DFT results

Calculations on HfGeSn4N8 [Pm] with HSEsol (remark: doubtful: it includes the strain energy of another functional's geometry) yield an E_mix (ref. GeSn2N4 and HfSn2N4, both P21/m) of 29.45 meV/atom.